orthorhombic Rb2BiMoO4(PO4) (space group Ibca)
functional: r2SCAN
rms displacement u_rms of Rb along [100] at T = 298 K: 0.143 Å
root mean square displacement (RMSD) of Rb along the crystallographic b axis at 298 K: 0.170 Å
rms displacement of Rb along c at 298 K: 0.127 Å
rms displacement u_rms of Bi along [100] at T = 298 K: 0.087 Å
root mean square displacement (RMSD) of Bi along the crystallographic b axis at 298 K: 0.084 Å
rms displacement of Bi along c at 298 K: 0.105 Å

hexagonal LuGaO3 (space group P6_3cm)
functional: r2SCAN
rms displacement of Lu along c at 298 K: 0.065 Å
rms displacement of Lu perpendicular to c at 298 K: 0.057 Å
rms displacement of Ga along c at 298 K: 0.053 Å
rms displacement of Ga perpendicular to c at 298 K: 0.064 Å
rms displacement of O along c at 298 K: 0.066 Å
rms displacement of O perpendicular to c at 298 K: 0.071 Å

trigonal CaGeSeO6 (space group P-31c)
functional: r2SCAN
rms displacement of Ca along c at 298 K: 0.070 Å
rms displacement of Ca perpendicular to c at 298 K: 0.084 Å
rms displacement of Ge along c at 298 K: 0.075 Å
rms displacement of Ge perpendicular to c at 298 K: 0.056 Å
rms displacement of Se along c at 298 K: 0.067 Å
rms displacement of Se perpendicular to c at 298 K: 0.054 Å

monoclinic Rb3Sn2(SO4)2Cl3 (space group C2/m)
functional: r2SCAN
rms displacement u_rms of O along [100] at T = 298 K: 0.161 Å
root mean square displacement (RMSD) of O along the crystallographic b axis at 298 K: 0.152 Å
rms displacement of O along c at 298 K: 0.159 Å

holmium orthoaluminate perovskite
functional: r2SCAN
rms displacement u_rms of Ho along [100] at T = 298 K: 0.059 Å
root mean square displacement (RMSD) of Ho along the crystallographic b axis at 298 K: 0.058 Å
rms displacement of Ho along c at 298 K: 0.060 Å
rms displacement u_rms of Al along [100] at T = 298 K: 0.057 Å
root mean square displacement (RMSD) of Al along the crystallographic b axis at 298 K: 0.054 Å
rms displacement of Al along c at 298 K: 0.056 Å

rhombohedral ZnNi2IrO6 (space group R3)
functional: r2SCAN+U
rms displacement of Zn along c at 298 K: 0.096 Å
rms displacement of Zn perpendicular to c at 298 K: 0.075 Å
rms displacement of Ni along c at 298 K: 0.070 Å
rms displacement of Ni perpendicular to c at 298 K: 0.064 Å
rms displacement of Ir along c at 298 K: 0.057 Å
rms displacement of Ir perpendicular to c at 298 K: 0.054 Å

triclinic lithium ditungstate (space group P-1)
functional: r2SCAN
rms displacement u_rms of O along [100] at T = 298 K: 0.100 Å
root mean square displacement (RMSD) of O along the crystallographic b axis at 298 K: 0.099 Å
rms displacement of O along c at 298 K: 0.111 Å

trigonal Cu2ScCrO4 (space group P-3m1)
functional: r2SCAN+U
rms displacement of Cu along c at 298 K: 0.062 Å
rms displacement of Cu perpendicular to c at 298 K: 0.129 Å
rms displacement of Sc along c at 298 K: 0.098 Å
rms displacement of Sc perpendicular to c at 298 K: 0.060 Å
rms displacement of Cr along c at 298 K: 0.064 Å
rms displacement of Cr perpendicular to c at 298 K: 0.059 Å